| crystal | space group | theory | result |
|---|---|---|---|
| TlBiOF2 | Pnma | r²SCAN+rVV10 | volume 17.8 Å³/atom |
| PbMg(CO3)2 | R-3 | r2SCAN | calculated band gap 4.81 eV |